Simulation summary

| Formula | Symmetry | System | Method | Remark | Highest zone-center phonon [cm-1] |
|---|---|---|---|---|---|
| In2Ga2PAs3 | R3m | +3% biaxial strain in the (10-10) plane | optPBE-vdW | without LO-TO splitting | 285 |